DFT results

At the GGA-PBEsol level, orthorhombic W3C [Pnma, no. 62] shows a volume of 13 Å³ per atom.